Q: What does an optimally tuned hybrid (PBE-based) give for Cu2MgSiS4 in Pmn21?
A: The tuned short-range Hartree–Fock exchange fraction is 25.7 % and the spread of the WF selected for tuning is 3.41 Å².

Task: estimate the an optimally tuned hybrid (PBE-based) result for ZnAl2GeN4 in I-42m.
Answer: tuned short-range Hartree–Fock exchange fraction 24.1 % and spread of the WF selected for tuning 1.57 Å²

Task: estimate the an optimally tuned hybrid (PBE-based) result for tantala in Pnma.
Answer: tuned short-range Hartree–Fock exchange fraction 24.9 % and spread of the WF selected for tuning 1.15 Å²